Computed values

crystal & theory & electron barrier [eV] \\
\hline
tungsten(110) on a sodium fluoride (001) (rock salt structure) substrate & r2SCAN+rVV10 with HSE06 band edges & 3.39 \\